Simulation summary

| formula | space group | system | functional | remark | result |
|---|---|---|---|---|---|
| PtAl2 | Fm-3m | Re on Al's site, rich limits set by the pure elements or spontaneous vacancies, ignoring other compounds | optB86b-vdW on r²SCAN geometries | not checked against measurements | heat of solution of bulk rhenium at the Pt-rich limit 1.54 eV; heat of solution of bulk rhenium at the Al-rich limit 2.86 eV |
| interstitial oxygen near the interface between amorphous HfO2 and monolayer WS2 | - | 0.3 Å into the monolayer WS2 from interface 1, bonded to 3 Hf at charge +1, bonded to 3 Hf at charge -2 | r²SCAN+rVV10 | one site in one model; includes a wider rearrangement of the stack; the defect moves or rebonds away from this site; not converged with the cell's size; its depth differs with its charge; the same calculation in HSE06 missed its lab check | defect level (0/-2) above the valence band edge of monolayer WS2 0.94 eV |
| quartz (silicon(IV) oxide) | #154 | B_Si–P_Si pair, spin-polarized, total moment 1 μB at charge state -1 and 0 μB at charge state -2, not the lowest-energy structure but a metastable one at charge state -1 | HSE | one charge is never the lowest (negative U); the pair isn't bound at some charges | total mass-weighted distortion ΔQ (-1/-2) 7.74 amu^½ Å; largest single-atom relaxation between charge states -1 and -2 1.32 Å |
| amorphous In-Zn oxide (In:Zn = 1:2) | - | Zn atom (bonded to 4 O; to 5 O without the defect; 3.27 Å from the defect) at interstitial H (charge -1; as H on metal; nearest metals Zn at 1.6 Å, In at 2.2 Å, Zn at 2.4 Å, In at 3.1 Å and Zn at 3.1 Å) | HSE06 on r²SCAN geometries | such values missed their lab check; a learned potential made the glass; usually not the lowest form at this charge | C_Q (e²qQ/h) of ⁶⁷Zn 34.5 MHz |
| hafnium zirconate (HfZrO4) | #7 | Zn_Hf defect, polar orthorhombic phase, Hf and Zr in alternate (001) planes, charge -1, spin 1/2, about C1 symmetry, nucleus: Hf with 7 O at 2.03 to 2.27 Å, 4.69 Å from the atom with the most spin | r²SCAN on HSE06 geometries | this charge is never the stable one | local spin population from Voronoi analysis 0.001 electrons |
| amorphous Ga-Zn-O with Ga:Zn = 1:1 | - | Zn atom (neighbours O at 1.90, 1.98 and 2.03 Å; H at 1.67 Å; nearest metal Ga at 2.98 Å; 1.67 Å from the defect) at an O vacancy holding one H (charge 0; as H on metal; the missing O was bonded to 1 Ga and 3 Zn; nearest metals Zn at 1.8 Å, Zn at 1.9 Å, Ga at 1.9 Å, Ga at 2.9 Å and Zn at 3.0 Å) | LAK on r²SCAN geometries | a learned potential made the glass; it may ionize in a larger cell; this form is never the stable one in HSE06 | s-channel spin population in the atom's projector augmented-wave sphere 0.002 electrons; spin-up minus spin-down p occupancy of the atom's PAW sphere 0.007 electrons; on-site d spin population (PAW sphere) 0.011 electrons |
| bare monoclinic HfO2(-111) | - | C atom (bonded to H, N and 2 C; one of 2 alike) of intact adsorbed SiH3(NiPr2), coverage 0.76 per nm² | r²SCAN ΔSCF on r²SCAN+rVV10 geometries | its lab check passed, but had no case like this; at best metastable, as a reacted form is lower | C 1s binding energy (referenced to the vacuum level of the adsorbate-free surface, calibrated to one measured line) 290.62 eV |
| amorphous In-Ga-Zn oxide (In:Ga:Zn = 5:1:3) | - | Zn atom (bonded to 4 O; 3.54 Å from the defect) at an O vacancy holding one H (charge +1; as H on metal; the missing O was bonded to 3 In and 1 Zn; nearest metals Zn at 1.9 Å, In at 2.1 Å, In at 2.2 Å, In at 2.8 Å and Zn at 3.0 Å) | r²SCAN | not checked against measurements; a learned potential made the glass; without the cell's charged background, about 0.2 eV higher per unit of positive charge; with the core hole its sign may differ | initial-state Zn 1s core-level binding energy shift relative to the Zn average in the defect-free film -0.19 eV; initial-state Zn 1s core-level binding energy shift relative to the same atom in the defect-free structure 0.06 eV |
| initially clean bixbyite Y2O3(111) with 1.5 O atoms per nm² each replaced by 2 Br | - | 1.94 nm^2 surface supercell | HSE06//r²SCAN+rVV10 | - | E_HOMO of the slab's top half (vs. vacuum level) -7.73 eV; CBM of the slab's upper half vs. vacuum -2.03 eV |
| bare Al(111) | - | surface Al atom (bonded to 9 Al, and to O of the adsorbate; 0.1 Å above the adsorbate-free surface's top heavy atom) beside reacted RuO4 (split into O3Ru (on Al) and O (on Al)), coverage 0.91 per nm² | RPBE ΔSCF on r²SCAN+rVV10 geometries | its lab check passed, but had no case like this; other products may be lower | Al 2p3/2 core-level binding energy (CLBE, Fermi-level reference, aligned to one measured peak) 73.17 eV; EB(Al 2p3/2) − EB(substrate Al 2p3/2) 0.52 eV |
| non-crystalline In–Ga–Zn oxide with [In]:[Ga]:[Zn] = 2:1:2 | - | O atom (bonded to 2 In and 1 Zn; 3.93 Å from the defect) at interstitial H (charge +1; as a hydroxyl; nearest metals In at 2.6 Å, In at 2.7 Å, Ga at 2.7 Å, In at 2.8 Å and In at 3.0 Å) | LAK on r²SCAN geometries | such values missed their lab check; a learned potential made the glass | ¹⁷O quadrupolar coupling constant C_Q 4.69 MHz |
| lone Ta adatom on a suspended 1H-MoS2 sheet, one layer thick, strained 4% in biaxial tension, with two nearest S vacancies on opposite surfaces | - | in its adsorbed configuration | r²SCAN+rVV10 | - | Bader charge of Ta 0.79 e; site-projected moment of Ta (Hirshfeld scheme) 0.04 Bohr magnetons; N↑ − N↓ 1 Bohr magnetons; closest Ta–Mo distance 2.51 Å; closest Ta–S distance 2.80 Å |
| non-crystalline In–Ga–Zn oxide with [In]:[Ga]:[Zn] = 1:4:1 | - | O atom (bonded to 1 In, 1 Ga and 1 Zn; 2.77 Å from the defect) at interstitial H (charge +1; as a hydroxyl; nearest metals Ga at 2.3 Å, Zn at 2.3 Å, Ga at 2.4 Å, Ga at 2.5 Å and In at 2.8 Å) | HSE06 on r²SCAN geometries | such values missed their lab check; a learned potential made the glass | ¹⁷O quadrupolar coupling constant C_Q 5.67 MHz |
| a bilayer of GaSe-type Ga2SSe (Se-Ga-Ga-S from the bottom) on ZrS2 in AbC CbbC stacking | - | sites lettered from the bottom, anions in capitals, strained to a common lattice | optB86b-vdW | not checked against measurements; sensitive to the choice of valence shells | energy relative to AbC AccA stacking 69.15 meV per unit cell; vertical separation between the closest atomic planes of neighboring layers 3.604 Å |
| Zn7MgSe8 | #216 | Ca_Mg defect, atomically ordered alloy, each species in equilibrium with its pure elemental phase | r²SCAN with HSE06 band edges | not checked against measurements | formation energy (EF = Eg/2) -0.37 eV; ground-state defect charge for EF − EV = Eg/2 0.00 e |
| (2×2) phase of fcc-site O on Ir(111) at 1/4 ML coverage | - | Cl atom (bonded to Si; one of 2 alike) of intact adsorbed SiMeCl3, surface concentration Γ = 0.98 nm⁻² | r²SCAN ΔSCF on r²SCAN+rVV10 geometries | not checked against measurements; at best metastable, as a reacted form is lower; the hole is probably overscreened in this small cell; a charge-transfer final state, so the main line may lie higher | core-level Cl 2p3/2 binding-energy shift (relative to Cl bonded to Si in gaseous SiMeCl3, after adding the adsorbate-free surface's work function) -0.51 eV; final-state (screening) part of the Cl 2p3/2 shift (relative to Cl bonded to Si in gaseous SiMeCl3, after adding the adsorbate-free surface's work function) -1.33 eV |
| wurtzite GaN with 8.33% Sr and 8.33% Zr on the cation sublattice | - | cell and ions relaxed to zero stress, single Ga40Sr4Zr4N48 SQS cell | GGA-PBEsol | not checked against measurements | open-circuit LA velocity along c, vL^D 6.95 km s⁻¹ |
| niobium trialuminide (NbAl3) | #139 | Ta dissolved, Δμi ≤ 0 and vacancy E_f ≥ 0 as the only bounds on the rich limits, no limits from other compounds | PBEsol on r²SCAN geometries | the same calculation in r2SCAN missed its lab check; this route is in doubt | Q (V_Al mechanism, equilibrium, Nb-rich, from the most stable site) 2.97 eV; Q (V_Al mechanism, equilibrium, Al-rich, from the most stable site) 5.80 eV |
| zinc-blende CdTe | F-43m | vacancy of Cd, net spin 1 μB at charge -1 and 0 μB at charge -2 | DD-r²SCAN | one charge is never the lowest (negative U); such values missed their lab check | effective phonon energy ħΩ in charge state -1, along the -1/-2 configuration coordinate 6 meV; structural relaxation energy of the q = -2 state from the atomic positions of the q = -1 state 0.31 eV; electron–phonon coupling strength (Huang–Rhys factor) in charge state -2, from the geometry of charge state -1 38; effective phonon energy ħΩ in charge state -2, along the -1/-2 configuration coordinate 7 meV; luminescence band width at 0 K for capture of an electron by the defect with charge -1 0.14 eV |
| HF2⁻ cleavage of Si-O in Si(CH2OH)(OH)2-OSiH3(aq), a cluster model of a low-κ film or a silane monolayer | - | 1 M etchant, 3 more waters treated explicitly, associative channel | ωB97M-V/SMD//B3LYP-D4 | this method missed its lab check; the change with temperature is unreliable | free energy of activation ΔG_act (80 °C, max. rise from reactants or any prior minimum) 52.0 kJ mol⁻¹; log10 of the per-bond transition state theory rate in s⁻¹ at 80 °C in 1 M etchant 5.2 |
| NH3-promoted aqueous hydrolysis of SiH3-H at the Si-H bond | - | 1 M etchant, 3 more waters treated explicitly, associative channel | ωB97M-V/SMD//B3LYP-D4 | this method missed its lab check; rough, as its top isn't a saddle | free energy of activation ΔG_act (25 °C, max. rise from reactants or any prior minimum) 94.3 kJ mol⁻¹; log10 of the per-bond transition state theory rate in s⁻¹ at 25 °C in 1 M etchant -3.7; base-10 logarithm of the second-order rate constant per bond in L/(mol·s) from the Eyring equation at 25 °C and infinite dilution -3.7 |
| iridium monosilicide (IrSi) | #62 | Re_i defect | RPBE on r²SCAN geometries | not checked against measurements | Re defect formation energy (reference: elemental bulk Re) 2.71 eV |
| oxygen ingress at the Si/Ti-terminated (210) face of TiSi | - | axes b < c < a, the most weakly bound atom of an adsorbed layer of 10.3 O atoms/nm² (10 per cell), with the others left on the surface, from its most stable site up to 2.15 Å deep to that 2.15 to 4.3 Å deep | rev-vdW-DF2 | not checked against measurements | overall barrier height excluding zero-point energy 2.80 eV; zero-point energy correction to the barrier -0.02 eV; pre-exponential factor at 300 °C 6.8e+12 s⁻¹ |
| adsorbate-free Ta(110) surface | - | ordered monolayer of the alcohol C10H5F17O (R-OH → RO* + ½ H2, R = 1H,1H,2H,2H-perfluorodecyl), surface density 3.72 molecules per nm², 2 in each cell | BEEF-vdW on rev-vdW-DF2 geometries | not checked against measurements | SAM formation energy per molecule vs the unfunctionalized surface and gas-phase precursor (negative if exothermic) -2.71 eV; work function of the bare surface 5.01 eV |
| InGaZnO4 (amorphous, surface OH: 6.9 nm⁻²) | - | band of the Si-Cl stretch of Cl bonded to Si (mixed with the Si-Si stretch of Si bonded to three Cl and Si; the higher in wavenumber of 2 such; one mode per cell) at the reacting site after the step O-Si(SiCl3)Cl2* + H2O → O-Si(SiCl3)Cl(OH)* + HCl (earlier: Si2Cl6 binds at O-H and loses Cl as HCl; SiCl3 = trichlorosilyl), supercell cross-section 1.2 nm² | GGA-PBEsol | one small patch, and a learned potential made the glass; another conformer than in r2SCAN+rVV10; the product may have lower forms | average bond length for the stretching mode 2.054 Å |
| the aqueous cleavage of the Hf-O bond of Hf(OH)3-OTi(OH)3 (a cluster model of doped or mixed HfO2) by acid hydrolysis with H3O⁺ | - | 3 further explicit waters, etchant at 1 mol/L, hydrolysis | ωB97M-V/SMD//B3LYP-D4 | this method missed its lab check; the change with temperature is unreliable; the metal has fewer neighbors than in many solids, so may react far more easily than its film; the metal may hold too few waters; ωB97M-V's barriers on metals are below measured ones; forms with a further bridge, which can be much lower, were left out | free energy of activation ΔG_act (80 °C, max. rise from reactants or any prior minimum) 63.1 kJ mol⁻¹; log10 of the per-bond transition state theory rate in s⁻¹ at 80 °C in 1 M etchant 3.5; free energy of activation ΔG_act (160 °C, max. rise from reactants or any prior minimum) 65.6 kJ mol⁻¹; log10 of the per-bond transition state theory rate in s⁻¹ at 160 °C in 1 M etchant 5.0 |
| otherwise H-passivated Si(001)-2×1 surface with rebonded SB steps | - | reaction CH3* + H* → CH4(g) (recombinative desorption) at two neighbouring rebonded atoms at a step's foot (Si-CH3 and Ge-H), periodic surface cell, 4.73 nm² | transition-state theory on RPBE//r²SCAN+rVV10 | r2SCAN+rVV10 missed its lab check on barriers; a state with two lone dangling bonds may have a lower, spin-polarized form | decadic logarithm of the kinetic constant for passing over the barrier, k in s⁻¹, at 400 °C -5.2; decadic logarithm of the kinetic constant for passing over the barrier, k in s⁻¹, at 600 °C -0.9; decadic logarithm of the kinetic constant for passing over the barrier, k in s⁻¹, at 800 °C 1.8; decadic logarithm of the kinetic constant for passing over the barrier, k in s⁻¹, at 1000 °C 3.6 |
| adsorbate-free W(110) | - | one impact of a neutral 35 eV Ar atom, incidence angle 0° from the normal, aiming point displaced 0.1 Å from the centre of the widest gap between the outermost atoms, closest approach of the incident line 1.57 Å to one topmost W and 1.73 Å to another, substrate temperature 0 K, at the moment of largest force on the projectile | r²SCAN+rVV10 on r²SCAN geometries | not checked against measurements; one trajectory, not a mean | potential energy relative to the slab at rest and the projectile at infinity 15.93 eV |
| amorphous Ga-Zn-O with Ga:Zn = 1:2 | - | Ga atom (bonded to 4 O; 3.53 Å from the defect) at an O vacancy (charge +2; the missing O was bonded to 1 Ga and 3 Zn; nearest metals Zn at 2.5 Å, Zn at 2.7 Å, Zn at 2.8 Å, Zn at 2.9 Å and Ga at 3.0 Å) | LAK on r²SCAN geometries | such values missed their lab check; a learned potential made the glass; includes a lasting rearrangement of the glass; the sign means little, as η is near 1 | C_Q (e²qQ/h) of ⁷¹Ga 17.4 MHz |
| TiF3-NH2 + H2O reaction (aq, Ti–N cleavage, cluster model of oxidized Ti nitride surface) | - | 3 extra explicit H2O, pure water, hydrolysis reaction | ωB97M-V/SMD//B3LYP-D4 | this method missed its lab check; the metal has fewer neighbors than in many solids, so may react far more easily than its film; the metal may hold too few waters; ωB97M-V's barriers on metals are below measured ones | gas-phase electronic component of the free-energy barrier at 25 °C 78.5 kJ mol⁻¹; implicit solvation contribution to the free energy barrier at 25 °C -27.9 kJ mol⁻¹; zero-point vibrational energy (ZPVE) contribution to the Gibbs energy of activation at 25 °C -2.5 kJ mol⁻¹; thermal enthalpy contribution to ΔG‡ at 25 °C -2.1 kJ mol⁻¹; −TΔ‡S (25 °C) 4.3 kJ mol⁻¹ |
| vacancy on the Ga site near the interface of HfO2 and GaN (0001) | - | 6.1 Å inside GaN from its Ga-polar (0001) interface with HfO2 (interface 1), bonded to 4 N | r²SCAN | one site in one model; the defect moves or rebonds away from this site; the same calculation in HSE06 missed its lab check | disproportionation energy U_eff for 2 D^q → D^(q+1) + D^(q−1), q = +3 0.73 eV |
| tungsten silicide (WSi2) | #139 | freestanding 1.14 nm (110) film, slab of 5 atomic layers, ordered O adlayer (5.6 atoms/nm²) on the top surface, 300 K, transport along [1-10] | r²SCAN | not checked against measurements | G_ball/W (ΔEF = -0.2 eV) 5.67 G₀/nm; G_ball/W (ΔEF = -0.1 eV) 5.07 G₀/nm; G_ball/W (ΔEF = +0.1 eV) 4.81 G₀/nm; G_ball/W (ΔEF = +0.2 eV) 4.39 G₀/nm |